We ran DD-r²SCANH on tetragonal AlAu2BSe4 (I-4, tetragonal) and found that its computed energy gap is 1.29 eV. We ran HSE06 on tetragonal ordered Mg0.5Cd0.5Te (P-4m2, tetragonal) and found that its computed energy gap is 2.31 eV.